Calculated properties

formula, space group, theory, result
MnNi6Zr, "P4/mmm, No. 123", DFT-r2SCAN, unscreened plasma energy of free electrons 3.52 eV; least unscreened plasma energy over polarisations 2.33 eV; lowest plasmon 14.75 eV; sunlight absorbed by an opaque piece 39 %; daylight through a 10 nm film 14 %; width of hyperbolic range 0.00 eV
CaCrO8P2, "P-3, No. 147", r2SCAN+U, gap slope with pressure 24.4 meV/GPa; calculated gap slope with log volume -1.65 eV; calculated least direct gap slope with log volume -1.73 eV; log moment slope with log volume 0.38; hydrostatic bulk modulus 67.7 GPa
CaCu3Ga2, Cmcm, DFT-r2SCAN, mean Bader charge (Ca) 1.42 e; mean Bader charge (Cu) -0.41 e; mean Bader charge (Ga) -0.09 e
GaPd4Sc2Sn, "R-3m, No. 166", DFT-r2SCAN, absorption of a small sphere in water (400 to 700 nm) 21 μm²/μm³; absorption of a small sphere in water (700 to 1350 nm) 6.2 μm²/μm³